Calculated properties

Task: estimate the r²SCAN result for In₉Rh₄La₁₁ in Cmmm.
Answer: computed energy gap 0.00 eV